When an O atom (neighbours Ga at 1.86 Å (which has 4 O), Zn at 1.98 Å (4 O), Zn at 2.01 Å (3 O); 3.25 Å from the defect) at an O vacancy (charge +1; the missing O was bonded to 2 Ga and 2 Zn; nearest metals Ga at 1.6 Å, Zn at 1.9 Å, Zn at 2.4 Å, Ga at 2.4 Å and Zn at 3.5 Å) in a-InGaZnO$_{4}$ is calculated with HSE06 on r2SCAN geometries (remark: a learned potential made the glass; this form is never the stable one in HSE06), the local s spin magnetization inside the PAW sphere is 0.005 electrons and the p spin population ρ$_{p}$ inside the atom's PAW sphere is 0.045 electrons.